- MnBa₂O₃ (space group No. 15): r2SCAN ΔHf -2.56 eV/atom
- TiPN₃ (space group No. 15), no spin: r2SCAN ΔHf -1.10 eV/atom
- orthorhombic thulium manganite: r²SCAN+U ΔHf -3.10 eV/atom
- GdLiCl₄ (space group No. 88): r²SCAN+rVV10 ΔHf -2.49 eV/atom
- Zn₂PBr (space group No. 122): r2SCAN ΔHf -0.57 eV/atom
- RbCaI3 (space group Pnma): r2SCAN ΔHf -1.83 eV/atom
- Be₁₅Cu₂Nb₂ (space group No. 166): r2SCAN ΔHf -0.21 eV/atom
- Pt₂CoK₂S₄ (space group No. 12): HSE06 ΔHf -0.87 eV/atom
- Pd₇Ca (space group No. 225): r2SCAN ΔHf -0.28 eV/atom
- In₂Ba₃O₅F₂ (space group No. 139): r2SCAN ΔHf -2.79 eV/atom
- KSbO3-type Ru₃Bi₃O₁₁: r2SCAN ΔHf -1.24 eV/atom
- Ni(NH₃)₂C₂O₄ (space group No. 15): r²SCAN+rVV10 ΔHf -0.82 eV/atom
- MnP₄O₁₁ (space group No. 14): r²SCAN+U ΔHf -2.35 eV/atom
- DyZnGa (space group P63/mmc): r2SCAN ΔHf -0.65 eV/atom
- Fe2Ir3 (space group R-3m): r2SCAN ΔHf -0.08 eV/atom
- Ga₂BaSiS₆ (space group No. 1): HSE06 ΔHf -1.17 eV/atom